Task: estimate the LAK on r²SCAN geometries result for an O atom (neighbours Ga at 1.86 Å (which has 3 O), Ga at 1.89 Å (4 O), Ga at 2.00 Å (4 O); 2.86 Å from the defect) at an O vacancy (charge +1; the missing O was bonded to 1 In and 2 Ga; nearest metals Ga at 1.5 Å, Ga at 2.1 Å, In at 2.2 Å, Ga at 3.4 Å and Ga at 3.4 Å) in a-In-Ga-O (cation ratio In:Ga = 1:2) (remark: not checked against measurements; a learned potential made the glass; this form is never the stable one in HSE06).
Answer: contact hyperfine parameter for O-17 -38.1 MHz, principal ¹⁷O hyperfine coupling constant of smallest magnitude -22.9 MHz, ¹⁷O HFC tensor principal value of intermediate magnitude -23.7 MHz and ¹⁷O hyperfine tensor eigenvalue of greatest magnitude -67.8 MHz

Task: estimate the r2SCAN result for an O atom (neighbours Ga at 1.87 Å (which has 4 O), Zn at 2.00 Å (2 O), Zn at 2.09 Å (4 O), In at 2.23 Å (6 O); 2.92 Å from the defect) at an O vacancy (charge +1; the missing O was bonded to 1 Ga and 2 Zn; nearest metals Zn at 1.8 Å, Zn at 2.6 Å, Ga at 3.5 Å, Zn at 3.6 Å and Zn at 3.6 Å) in InGaZnO4 in the amorphous phase (remark: not checked against measurements; a learned potential made the glass; it may ionize in a larger cell; this form is never the stable one in HSE06).
Answer: contact hyperfine parameter for O-17 -74.8 MHz, principal ¹⁷O hyperfine coupling constant of smallest magnitude -66.2 MHz, ¹⁷O HFC tensor principal value of intermediate magnitude -66.8 MHz and ¹⁷O hyperfine tensor eigenvalue of greatest magnitude -91.2 MHz

Q: What does r2SCAN give for an O atom (neighbours Ga at 1.81 Å (which has 3 O), Ga at 1.89 Å (4 O), In at 2.12 Å (6 O); 3.2 Å from the defect) at an O vacancy (charge +1; the missing O was bonded to 3 Ga; nearest metals Ga at 1.8 Å, Ga at 2.2 Å, Ga at 2.4 Å, Ga at 3.4 Å and Ga at 3.5 Å) in amorphous In-Ga oxide (In:Ga = 1:5) (remark: not checked against measurements; a learned potential made the glass; this form is never the stable one in HSE06)?
A: The contact hyperfine parameter for O-17 is -47.9 MHz, the principal ¹⁷O hyperfine coupling constant of smallest magnitude is -32.2 MHz, the ¹⁷O HFC tensor principal value of intermediate magnitude is -32.8 MHz and the ¹⁷O hyperfine tensor eigenvalue of greatest magnitude is -78.6 MHz.

Q: What does LAK on r²SCAN geometries give for an O atom (neighbours Ga at 1.84 Å (which has 3 O), Ga at 1.86 Å (4 O), Zn at 2.03 Å (4 O); 2.85 Å from the defect) at an O vacancy (charge +1; the missing O was bonded to 2 Ga and 2 Zn; nearest metals Ga at 1.8 Å, Ga at 1.9 Å, Zn at 2.5 Å, Zn at 2.7 Å and Zn at 3.3 Å) in a-InGaZnO (In:Ga:Zn = 1:1:4) (remark: not checked against measurements; a learned potential made the glass; it may ionize in a larger cell; this form is never the stable one in HSE06)?
A: The contact hyperfine parameter for O-17 is -54.6 MHz, the principal ¹⁷O hyperfine coupling constant of smallest magnitude is -46.6 MHz, the ¹⁷O HFC tensor principal value of intermediate magnitude is -46.8 MHz and the ¹⁷O hyperfine tensor eigenvalue of greatest magnitude is -70.4 MHz.

Task: estimate the HSE06 on r²SCAN geometries result for an O atom (neighbours Zn at 1.97 Å (which has 4 O), In at 2.08 Å (6 O), In at 2.08 Å (5 O); 2.38 Å from the defect) at interstitial H (charge 0; as H on metal; nearest metals Zn at 1.7 Å, Zn at 1.7 Å, In at 3.0 Å, Ga at 3.3 Å and Zn at 3.7 Å) in a-InGaZnO (In:Ga:Zn = 5:1:6) (remark: a learned potential made the glass; the structure isn't a minimum in HSE06; this form is never the stable one in HSE06).
Answer: contact hyperfine parameter for O-17 -39.7 MHz, principal ¹⁷O hyperfine coupling constant of smallest magnitude -17.0 MHz, ¹⁷O HFC tensor principal value of intermediate magnitude -17.3 MHz and ¹⁷O hyperfine tensor eigenvalue of greatest magnitude -84.7 MHz

Task: estimate the HSE06 on r²SCAN geometries result for an O atom (neighbours Zn at 1.97 Å (which has 4 O), In at 2.15 Å (5 O), In at 2.22 Å (6 O), In at 2.28 Å (5 O); 5.39 Å from the defect) at an O vacancy holding one H (charge 0; as H on metal; the missing O was bonded to 2 In and 2 Zn; nearest metals In at 2.0 Å, Zn at 2.1 Å, In at 2.2 Å, Zn at 2.3 Å and Zn at 3.0 Å) in a-In-Zn-O (cation ratio In:Zn = 1:1) (remark: not checked against measurements; a learned potential made the glass; it may ionize in a larger cell; this form is never the stable one in HSE06).
Answer: contact hyperfine parameter for O-17 -52.2 MHz, principal ¹⁷O hyperfine coupling constant of smallest magnitude -39.6 MHz, ¹⁷O HFC tensor principal value of intermediate magnitude -39.8 MHz and ¹⁷O hyperfine tensor eigenvalue of greatest magnitude -77.4 MHz

Task: estimate the LAK on r²SCAN geometries result for an O atom (neighbours Ga at 1.83 Å (which has 3 O), Zn at 1.95 Å (4 O), In at 2.16 Å (5 O); 3.12 Å from the defect) at an O vacancy (charge +1; the missing O was bonded to 2 Ga and 1 Zn; nearest metals Ga at 1.9 Å, Zn at 2.0 Å, Ga at 2.2 Å, Ga at 3.7 Å and Zn at 3.9 Å) in amorphous In-Ga-Zn oxide (In:Ga:Zn = 1:3:2) (remark: not checked against measurements; a learned potential made the glass; this form is never the stable one in HSE06).
Answer: contact hyperfine parameter for O-17 -33.9 MHz, principal ¹⁷O hyperfine coupling constant of smallest magnitude -22.2 MHz, ¹⁷O HFC tensor principal value of intermediate magnitude -22.5 MHz and ¹⁷O hyperfine tensor eigenvalue of greatest magnitude -57.0 MHz

Q: What does HSE06 on r²SCAN geometries give for an O atom (neighbours Ga at 1.89 Å (which has 3 O), In at 2.22 Å (5 O), In at 2.27 Å (6 O), In at 2.36 Å (5 O); 2.65 Å from the defect) at an O vacancy (charge +1; the missing O was bonded to 3 In and 1 Ga; nearest metals Ga at 1.8 Å, In at 2.3 Å, In at 2.4 Å, In at 3.2 Å and In at 3.7 Å) in amorphous In-Ga oxide (In:Ga = 3:1) (remark: not checked against measurements; a learned potential made the glass; it may ionize in a larger cell; this form is never the stable one in HSE06)?
A: The contact hyperfine parameter for O-17 is -91.0 MHz, the principal ¹⁷O hyperfine coupling constant of smallest magnitude is -80.0 MHz, the ¹⁷O HFC tensor principal value of intermediate magnitude is -80.0 MHz and the ¹⁷O hyperfine tensor eigenvalue of greatest magnitude is -115 MHz.

Q: What does HSE06 on r²SCAN geometries give for an O atom (neighbours Ga at 1.83 Å (which has 4 O), Ga at 1.84 Å (5 O), Zn at 1.96 Å (4 O); 2.4 Å from the defect) at interstitial H (charge 0; as H on metal; nearest metals Zn at 1.9 Å, Ga at 2.2 Å, Ga at 2.8 Å, Ga at 2.9 Å and Ga at 3.0 Å) in a-Ga-Zn-O (cation ratio Ga:Zn = 5:1) (remark: a learned potential made the glass; this form is never the stable one in HSE06)?
A: The contact hyperfine parameter for O-17 is -14.0 MHz, the principal ¹⁷O hyperfine coupling constant of smallest magnitude is -1.7 MHz, the ¹⁷O HFC tensor principal value of intermediate magnitude is -2.0 MHz and the ¹⁷O hyperfine tensor eigenvalue of greatest magnitude is -38.2 MHz.

Q: What does LAK on r²SCAN geometries give for an O atom (neighbours Ga at 1.80 Å (which has 3 O), Zn at 1.98 Å (5 O), Zn at 1.98 Å (5 O); 2.04 Å from the defect) at an O vacancy holding one H (charge 0; as H on metal; the missing O was bonded to 2 Ga and 1 Zn; nearest metals Ga at 1.6 Å, Ga at 1.8 Å, Zn at 2.1 Å, Ga at 3.2 Å and Ga at 3.3 Å) in amorphous Ga-Zn oxide (Ga:Zn = 2:1) (remark: not checked against measurements; a learned potential made the glass; this form is never the stable one in HSE06)?
A: The contact hyperfine parameter for O-17 is -28.9 MHz, the principal ¹⁷O hyperfine coupling constant of smallest magnitude is -15.6 MHz, the ¹⁷O HFC tensor principal value of intermediate magnitude is -15.9 MHz and the ¹⁷O hyperfine tensor eigenvalue of greatest magnitude is -55.1 MHz.

Task: estimate the LAK on r²SCAN geometries result for an O atom (neighbours Zn at 1.91 Å (which has 4 O), Zn at 1.95 Å (4 O), Zn at 2.08 Å (5 O), In at 2.15 Å (5 O); 4.81 Å from the defect) at interstitial H (charge 0; as H on metal; nearest metals Zn at 1.7 Å, Zn at 1.7 Å, Zn at 2.6 Å, Zn at 3.3 Å and Ga at 3.4 Å) in a-InGaZnO (In:Ga:Zn = 1:3:6) (remark: a learned potential made the glass; the structure isn't a minimum in HSE06; this form is never the stable one in HSE06).
Answer: contact hyperfine parameter for O-17 -21.1 MHz, principal ¹⁷O hyperfine coupling constant of smallest magnitude -4.9 MHz, ¹⁷O HFC tensor principal value of intermediate magnitude -5.1 MHz and ¹⁷O hyperfine tensor eigenvalue of greatest magnitude -53.2 MHz

Task: estimate the LAK on r²SCAN geometries result for an O atom (neighbours Ga at 1.88 Å (which has 4 O), Ga at 2.00 Å (5 O), Ga at 2.14 Å (6 O); 2.95 Å from the defect) at an O vacancy (charge +1; the missing O was bonded to 1 In and 1 Ga; nearest metals Ga at 1.9 Å, In at 1.9 Å, Ga at 2.7 Å, Zn at 3.0 Å and Ga at 3.6 Å) in a-InGaZnO (In:Ga:Zn = 1:4:1) (remark: not checked against measurements; a learned potential made the glass; this form is never the stable one in HSE06).
Answer: contact hyperfine parameter for O-17 -31.4 MHz, principal ¹⁷O hyperfine coupling constant of smallest magnitude -23.0 MHz, ¹⁷O HFC tensor principal value of intermediate magnitude -23.2 MHz and ¹⁷O hyperfine tensor eigenvalue of greatest magnitude -47.9 MHz